Calculated properties

Formula	Space group	Functional	Minimum optical phonon frequency ω_min at the Γ point (imaginary modes negative) [1/cm]
molybdenum ruthenium germanide (MoRuGe)	#187	HSE12s	104.9